Simulation summary

Task: estimate the r2SCAN+rVV10 result for a Ga interstitial defect in Hg2Se3Zn in Cc.
Answer: change in cell volume induced by one extra gallium atom 22.6 Å3 and Δμ_tot of the cell upon incorporation of a single Ga atom 0.00 μ_B

Task: estimate the r2SCAN result for GeSc6Te5 (10-1) in C2/m.
Answer: workfunction 3.4 eV